According to GW (G₀W₀@PBEsol), Ag2HfI6 (R-3) has a calculated minimum direct band gap of 2.642 eV.
At the DFT (LDA) level, InBiTe2 (R3m) shows a calculated minimum direct band gap of 0.556 eV.
At the HISS level, Ag4Cl3Br (I-42m) shows a calculated minimum direct band gap of 3.235 eV.
According to M11-L, As4Se5 (P21/m) has a calculated minimum direct band gap of 1.804 eV.